First-principles data

DFT (PBEsol) gives tetragonal V<sub>8</sub>Mo(101) (space group I4/mmm) (11.3 Å thin film) a DOS within ~0.2 eV of E<sub>F</sub> of 1.343 states/eV per atom.

PBEsol+SOC gives tetragonal VCo<sub>3</sub>Ni<sub>4</sub> (space group I4/mmm) a DOS within ~0.2 eV of E<sub>F</sub> of 1.183 states/eV per atom, a highest spin moment of any atom of 1.681 Bohr magnetons and a largest orbital moment magnitude on any atom of 0.088 Bohr magnetons.

HSEsol predicts that the (110) surface of HfZrAuAg (space group P4mm) (4.9 Å film) has a DOS within ~0.2 eV of E<sub>F</sub> of 0.705 states/eV per atom.

mBEEF predicts that monoclinic Mg<sub>3</sub>La<sub>2</sub>Pd<sub>2</sub>(100) (space group C2/m) (4.8 Å thin film) has a DOS within ~0.2 eV of E<sub>F</sub> of 0.926 states/eV per atom.

DFT (LDA) gives cubic K<sub>2</sub>IrBr<sub>6</sub> a DOS within ~0.2 eV of E<sub>F</sub> of 0.880 states/eV per atom.

hybrid DFT (HSE06) gives the (110) surface of MgNbCo2 (space group Fm-3m) (6.3 Å film) a DOS within ~0.2 eV of E<sub>F</sub> of 0.461 states/eV per atom, a spin polarization ratio near the Fermi energy of -26.47 % and a highest spin moment of any atom of 1.775 Bohr magnetons.

HISS+SOC gives tetragonal TaNb<sub>2</sub>W<sub>3</sub>(110) (space group P4/mmm) (9.1 Å thin film) a DOS within ~0.2 eV of E<sub>F</sub> of 0.608 states/eV per atom.

rev-vdW-DF2 gives hexagonal Nb<sub>2</sub>CSi(11-20) (space group P6<sub>3</sub>/mmc) (4.8 Å thin film) a DOS within ~0.2 eV of E<sub>F</sub> of 0.392 states/eV per atom.

hybrid DFT (HSE06) gives the (001) surface of InSn2 (space group I4/mmm) (7.4 Å film) (remark: doubtful) a DOS within ~0.2 eV of E<sub>F</sub> of 0.657 states/eV per atom.

r2SCAN+SOC gives tetragonal TaMoN(101) (space group P4/nmm) (5.7 Å thin film) a DOS within ~0.2 eV of E<sub>F</sub> of 0.685 states/eV per atom.

DFT (PBEsol) predicts that Ba3Ga2Ge2 (space group Immm) has a DOS within ~0.2 eV of E<sub>F</sub> of 0.456 states/eV per atom, a G<sub>VRH</sub> of 22.58 GPa, an aggregate Young's modulus Y (VRH) of 56.14 GPa, a Hill-averaged Poisson ratio of 0.243, a longitudinal wave speed c<sub>L</sub> in a polycrystal of 3.472 km s⁻¹ and a transverse sound velocity v<sub>t</sub> of the polycrystalline aggregate of 2.023 km s⁻¹.

DFT (PBEsol) predicts that orthorhombic Mg<sub>8</sub>Au<sub>3</sub>Sn<sub>2</sub>(010) (space group Cmmm) (13.7 Å thin film) has a DOS within ~0.2 eV of E<sub>F</sub> of 0.491 states/eV per atom.